DFT results

crystal; case; theory; remark; distance from the attacked Si to the leaving O [Å]; distance from the attacked Si to the molecule's Cl [Å]; distance from the molecule's Cl to the transferred H [Å]; distance from the leaving O to the transferred H [Å]
SiO2 (amorphous, low density); reaction Si-O + HCl → Si-Cl + H-O of one molecule with one Si-O bond, at one typical 1.62 Å bond of the attacked SiO4 unit, leaving O shared by 2 Si with a bond angle of 123°, product-state values; r2SCAN+rVV10; the glass is a bond-switching model; 4.09; 2.00; 3.54; 0.97